rev-vdW-DF2 run on SiBr₂* dissociation into SiBr* and Br* on Si-terminated C54 TiSi₂(111) with 17.6 Si adatoms per nm², A = 1.36 nm² (remark: this method missed its lab check on clean surfaces' barriers; the layer has a lower arrangement that the search missed; the barrier may be far too high, as the path may not begin at the reactant's lowest pose; the surface itself rearranges; the layer rearranges into a lower form than its reference; the search may have missed a lower arrangement of the layer) finished: energy of the activated complex relative to the reactant in the gas phase = -2.45 eV
r2SCAN+rVV10//rev-vdW-DF2 run on *HCHO → *HCO + *H on NbSi₂(101̄2) (Si-terminated) (remark: not checked against measurements; the surface itself rearranges) finished: ΔE_rxn (species adsorbed separately) = 0.25 eV
r2SCAN-D4/SMD//B3LYP-D4 run on aqueous cleavage of the Si-Si bond of SiH(OSiH3)2-SiH3 (a cluster model of silicon's native oxide) by water, associative pathway in pure water, 3 extra explicit H2O (remark: this method missed its lab check; in ωB97M-V/SMD it lies below a neighboring minimum, so is no barrier from that side) finished: ΔG(TS3, 2 H transfers) vs. separated reactants at 25 °C = 47.1 kJ/mol
harmonic transition-state theory on rev-vdW-DF2 run on reaction MoHCp2* → MoH(Cp)* + (Cp)* on Mo(110) (remark: this method missed its lab check on barriers; the saddle has no imaginary mode on a rigid slab) finished: decadic logarithm of the forward rate coefficient in s⁻¹ at 200 °C = 9.5, decadic logarithm of the forward rate coefficient in s⁻¹ at 300 °C = 10.2, decadic logarithm of the forward rate coefficient in s⁻¹ at 400 °C = 10.6, log10 of the reverse rate coefficient in s⁻¹ per surface site at 300 °C, for unit coverages of the reacting species = 7.5